First-principles data

| compound | space group | case | experiment | method | remark | result |
|---|---|---|---|---|---|---|
| Au₂SrSb₂ | P2₁/m | - | - | anisotropic Eliashberg theory in r²SCAN | - | anisotropic Migdal–Eliashberg critical temperature T_c calculated with r²SCAN 1.2 K |
| AlGa₂AsSe₃ | P1 | (100) surface | - | r²SCAN | - | specific surface energy 0.45 J/m² |
| AlInSb₂ | R3m | - | - | HSE | - | calculated band-gap energy 1.11 eV |
| SnMnNa₂S₄ | C2 | - | NaSn0.5Mn0.5S2 (alloy, trigonal, R-3m): band gap = 0.7 eV | HSE | - | calculated smallest valence-to-conduction band separation at the same k-point 2.47 eV |
| α-MnB₂O₄ | - | temperature: 300 | - | Boltzmann equation in the hybrid HSE06 | without scattering by spins | mean phonon thermal conductivity at 300 K from Boltzmann transport with the HSE06 hybrid functional 3.07 W m-1 K-1; lowest principal lattice thermal conductivity (LTC) at 300 K from an HSE06 phonon BTE calculation 2.83 W m-1 K-1; ratio of maximum to minimum directional lattice thermal conductivity at 300 K from the Boltzmann transport equation with HSE06 1.20 |
| ScSnH | P-6m2 | - | - | HSE | - | calculated band-gap energy 0.00 eV |
| VMnLiF₆ | P321 | - | - | r²SCAN+U | - | maximum longitudinal piezoelectric coefficient d_33 0.409 pC/N; e_33,max 0.00 C/m2; maximum effective transverse piezoelectric coefficient e31,f 0.25 C/m2; hydrostatic charge constant (d_h) 0.0 pC/N; max. piezoelectric shear coefficient d_shear 5.0 pC/N |
| Zn2SiSe4 | I-4 | - | - | DD-r²SCANH with spin-orbit coupling | - | calculated band-gap energy 3.04 eV |
| CoCrSi | Pnma | - | - | r²SCAN | - | largest site-resolved magnetic moment 2.72 Bohr magnetons; saturation magnetization 0.00 T; lowest energy among non-FM spin configurations, referenced to FM -255 meV per magnetic atom |
| Ca4GdBi3 | P-31m | - | - | r²SCAN | - | bulk modulus B 39 GPa |
| Th5Pd2 | C2/c | - | - | r²SCAN | - | ΔE_f -0.39 eV/atom |
| Ba3SiO5 | I4/mcm | - | - | r²SCAN0 | - | ε_∞ 3.29; minimum optical phonon frequency at q = 0 44 cm⁻¹; ω_max(Γ) with LO–TO splitting 986 cm⁻¹ |
| cubic Laves phase Al₂La | - | - | bulk modulus = 69 GPa | r²SCAN+rVV10 | - | bulk modulus B 71 GPa |
| NaCl-type HfC | - | - | - | first-order quasi-harmonic phonons in HSE06 (with r²SCAN's k-mesh correction) | - | quasi-harmonic atomic volume at 300 K (HSE06) 12.59 Å³/atom; absolute ratio of negative- to positive-Grüneisen mode contributions to thermal expansion at 300 K (HSE06) 0.00 % |
| RuNiBa₂O₆ | P6₃/mmc | - | - | r²SCAN | - | calculated band-gap energy 0.00 eV |
| TaHf₂B₆ | P6/mmm | (101̄3) surface | - | r²SCAN | - | WF 4.35 eV |